{"formula": "CdAu5Si", "sg": "P4/mmm", "xc": "r2SCAN", "E_hull (compound itself excluded from the hull) [meV per atom]": 7, "density of states at the Fermi level [per eV per atom]": 0.30}
{"formula": "Heusler SnTiRu2", "xc": "r2SCAN+rVV10", "E_hull (compound itself excluded from the hull) [meV per atom]": -145}
{"formula": "Rh2Te", "sg": "I4/mmm", "xc": "r2SCAN", "remark": "with spin-orbit coupling", "E_hull (compound itself excluded from the hull) [meV per atom]": 46}
{"formula": "Na3TlPd10Se12", "sg": "Amm2", "xc": "HSE06", "E_hull (compound itself excluded from the hull) [meV per atom]": 20}